Compound & Symmetry & Functional & Result \\
\hline
Hf$_{2}$BeB$_{3}$ & P6/mmm & the Boltzmann equation for a metal (on r²SCAN's electron-phonon coupling, with PBEsol's spin-orbit correction) & electronic mean free path ℓ at T = 300 K from r²SCAN, with any spin–orbit coupling correction included 15.3 nm; resistivity due to electron-phonon scattering at 300 K 9.72 μΩ·cm; r2SCAN resistivity of a square wire of width 8 nm at 300 K, including any spin-orbit correction 23.2 μΩ·cm; τ$_{Drude}$ (300 K, r2SCAN, SOC-corrected where applicable) 19.3 fs; maximum-to-minimum directional resistivity ratio from r2SCAN with any spin-orbit coupling correction 1.36; r2SCAN electron-phonon resistivity at 300 K in the lowest-resistivity direction, including any SOC correction 8.86 μΩ·cm \\
Mo10Si5P & I422 & phonons alone in r²SCAN, at 300 K & electronic mean free path ℓ at T = 300 K from r²SCAN, with any spin–orbit coupling correction included 2.5 nm; resistivity due to electron-phonon scattering at 300 K 64.35 μΩ·cm \\
Mg$_{3}$GaN & Pm$\bar{3}$m & phonons alone in r²SCAN, at 300 K & electronic mean free path ℓ at T = 300 K from r²SCAN, with any spin–orbit coupling correction included 12.7 nm; resistivity due to electron-phonon scattering at 300 K 13.39 μΩ·cm \\
Ti2NbB6 & R-3m & phonons alone in r²SCAN, at 300 K & electronic mean free path ℓ at T = 300 K from r²SCAN, with any spin–orbit coupling correction included 18.3 nm; phonon-limited electrical resistivity at 300 K (r2SCAN, including any spin-orbit correction) 5.77 μΩ·cm \\
ordered Zr$_{0.2}$Ti$_{0.8}$C & R$\bar{3}$m & phonons alone in r²SCAN, at 300 K & electronic mean free path ℓ at T = 300 K from r²SCAN, with any spin–orbit coupling correction included 18.7 nm; resistivity due to electron-phonon scattering at 300 K 17.49 μΩ·cm \\
A7 phosphorus & - & phonons alone in r²SCAN, at 300 K & electronic mean free path ℓ at T = 300 K from r²SCAN, with any spin–orbit coupling correction included 14.7 nm; phonon-limited electrical resistivity at 300 K (r2SCAN, including any spin-orbit correction) 39.29 μΩ·cm \\
Sc$_{9}$Mg$_{3}$O$_{2}$ & P$\bar{3}$m1 & phonons alone in r²SCAN, at 300 K & electronic mean free path ℓ at T = 300 K from r²SCAN, with any spin–orbit coupling correction included 3.3 nm; phonon-limited electrical resistivity at 300 K (r2SCAN, including any spin-orbit correction) 81.99 μΩ·cm \\
Li$_{4}$Zn$_{3}$Al & P$\bar{4}$m2 & phonons alone in r²SCAN, at 300 K & electronic mean free path ℓ at T = 300 K from r²SCAN, with any spin–orbit coupling correction included 13.4 nm; resistivity due to electron-phonon scattering at 300 K 8.22 μΩ·cm \\
Ti$_{2}$B$_{2}$C & R$\bar{3}$m & phonons alone in r²SCAN, at 300 K & electronic mean free path ℓ at T = 300 K from r²SCAN, with any spin–orbit coupling correction included 29.4 nm; resistivity due to electron-phonon scattering at 300 K 8.51 μΩ·cm \\
Ca$_{2}$MgN & R$\bar{3}$m & phonons alone in r²SCAN, at 300 K & electronic mean free path ℓ at T = 300 K from r²SCAN, with any spin–orbit coupling correction included 9.6 nm; phonon-limited electrical resistivity at 300 K (r2SCAN, including any spin-orbit correction) 19.46 μΩ·cm \\
ordered Hf$_{0.5}$Zr$_{0.5}$Os & P4/mmm & the Boltzmann equation for a metal (on r²SCAN's electron-phonon coupling, with PBEsol's spin-orbit correction) & electronic mean free path ℓ at T = 300 K from r²SCAN, with any spin–orbit coupling correction included 60.8 nm; phonon-limited electrical resistivity at 300 K (r2SCAN, including any spin-orbit correction) 5.26 μΩ·cm; r2SCAN resistivity of a square wire of width 8 nm at 300 K, including any spin-orbit correction 35.2 μΩ·cm; τ$_{Drude}$ (300 K, r2SCAN, SOC-corrected where applicable) 60.6 fs; maximum-to-minimum directional resistivity ratio from r2SCAN with any spin-orbit coupling correction 1.04; r2SCAN electron-phonon resistivity at 300 K in the lowest-resistivity direction, including any SOC correction 5.20 μΩ·cm \\
YSc$_{4}$O & Cmcm & phonons alone in r²SCAN, at 300 K & electronic mean free path ℓ at T = 300 K from r²SCAN, with any spin–orbit coupling correction included 2.2 nm; phonon-limited electrical resistivity at 300 K (r2SCAN, including any spin-orbit correction) 113.17 μΩ·cm \\
Ca2Au5Zn5 & Pmmm & the Boltzmann equation for a metal (on r²SCAN's electron-phonon coupling, with PBEsol's spin-orbit correction) & electronic mean free path ℓ at T = 300 K from r²SCAN, with any spin–orbit coupling correction included 6.2 nm; phonon-limited electrical resistivity at 300 K (r2SCAN, including any spin-orbit correction) 22.03 μΩ·cm; r2SCAN resistivity of a square wire of width 8 nm at 300 K, including any spin-orbit correction 22.0 μΩ·cm; τ$_{Drude}$ (300 K, r2SCAN, SOC-corrected where applicable) 6.3 fs; maximum-to-minimum directional resistivity ratio 2.19; minimum eigenvalue of the electron-phonon resistivity tensor ρ$_{e}$-ph at 300 K 14.49 μΩ·cm \\
Pd2AgHg & P4/mmm & the Boltzmann equation for a metal (on r²SCAN's electron-phonon coupling, with PBEsol's spin-orbit correction) & electronic mean free path ℓ at T = 300 K from r²SCAN, with any spin–orbit coupling correction included 45.0 nm; phonon-limited electrical resistivity at 300 K (r2SCAN, including any spin-orbit correction) 3.26 μΩ·cm; r2SCAN resistivity of a square wire of width 8 nm at 300 K, including any spin-orbit correction 18.3 μΩ·cm; Drude relaxation time at 300 K 41.7 fs; maximum-to-minimum directional resistivity ratio from r2SCAN with any spin-orbit coupling correction 1.49; r2SCAN electron-phonon resistivity at 300 K in the lowest-resistivity direction, including any SOC correction 2.54 μΩ·cm \\
BaZn$_{13}$ & Fm$\bar{3}$c & phonons alone in r²SCAN, at 300 K & electronic mean free path ℓ at T = 300 K from r²SCAN, with any spin–orbit coupling correction included 15.9 nm; phonon-limited electrical resistivity at 300 K (r2SCAN, including any spin-orbit correction) 20.43 μΩ·cm \\
hexagonal molybdenum phosphide & - & phonons alone in r²SCAN, at 300 K & electronic mean free path ℓ at T = 300 K from r²SCAN, with any spin–orbit coupling correction included 10.7 nm; resistivity due to electron-phonon scattering at 300 K 11.12 μΩ·cm \\